DFT results

kesterite-type CZTS, Au_Zn, 1 in every 4 substituted / PET-OMAD-S (machine-learned potential) / substitution energy E_sub: 1.9 eV
ordered W₀.₅Mo₀.₅S₁.₅Se₀.₅ (P3m1), Re_Mo, 1 in every 4 substituted / r2SCAN+D3(BJ) / substitution energy E_sub: 2.0 eV
chalcopyrite copper indium diselenide, Hg_In, 1 in every 8 substituted / PET-OMat-S (machine-learned potential) / substitution energy E_sub: 0.9 eV
Si₄Ge₃C (P-43m), Al_Si, 1 in every 16 substituted / DFT (PBE) / substitution energy E_sub: 0.0 eV